Formula; Symmetry; System; Method; Remark; Largest spin moment on one atom [μB]
BaFeO6Os; P312; neutral interstitial F, supercell size: 27 atoms; DFT-r2SCAN; doubtful; 2.895
stannite CFTS; -; -; DFT-r2SCAN; not the ground state; 3.318
B2FeRh5Ti2; P4/mbm; neutral B vacancy, supercell size: 40 atoms; DFT-r2SCAN; -; 3.476
K2Mn3S4; P2/c; -; DFT (LDA); not the ground state; 4.526